Simulation summary

When I8BrCl3 (P1) (-2.25% biaxial strain in the (100) plane, other dimensions held) is calculated with r2SCAN+D4, the theoretical Eg is 1.62 eV.